Computed values

* N diffusion along the bcc W Σ3[1-10](112) STGB: DFT (PBEsol) (remark: the same calculation in r2SCAN missed its lab check) ΔE for moving the solute from its most stable bulk W site to the segregation site (negative = downhill) -1.81 eV